{"formula": "vacancy-compensated Er-doped Pca2₁ HfO2, Er on 6.25% of cation sites and vacancies on 1.56% of O sites", "case": "mechanically free, single SQS configuration Hf30Er2O63, uniform polarization flip, spacer layers turn polar and polar layers turn into spacers", "xc": "HSE06 on r2SCAN+rVV10 geometries", "remark": "another path to the same state is lower; 4f levels left out", "theoretical band-gap energy (at the transition state) [eV]": 5.13}
{"formula": "Y-doped wurtzite AlN with Y on 33.3% of cation sites", "case": "fully relaxed, single Al32Y16N48 SQS", "xc": "HSE06", "remark": "this method missed its lab check", "theoretical band-gap energy (counting any defect levels) [eV]": 3.93}